| formula | space group | system | method | remark | ⁹¹Zr quadrupole coupling constant CQ [MHz] | Voronoi spin population of the atom [electrons] |
|---|---|---|---|---|---|---|
| monoclinic ZrO₂ | P2₁/c | (v_Zr + v_O) complex, charge -1, spin 1/2, on the O site with 3 Zr at a mean 2.09 Å, about C1 symmetry, nucleus: Zr with 7 O at 2.04 to 2.28 Å, 4.55 Å from the atom with the most spin | r2SCAN on HSE06 geometries | this charge is never the stable one | -23.6 | 0.000 |